{"compound": "Ni₅HfSi", "space_group": "P4/mmm", "method": "r2SCAN", "lightness (L*)": 83, "CIE 1976 a* coordinate": -2, "b*": 6, "C* value in CIELAB color space": 6}
{"compound": "LuTl3", "space_group": "Pm-3m", "method": "r2SCAN", "reflectance (λ = 450 nm) [%]": 66, "reflectance (λ = 550 nm) [%]": 75, "reflectance (λ = 633 nm) [%]": 80, "reflectance (λ = 650 nm) [%]": 80}